[DFT (LDA)] NaBa₃BiO₆ (R3̄c), -2% strain applied along the [11̄00] axis: calculated minimum direct energy gap = 2.226 eV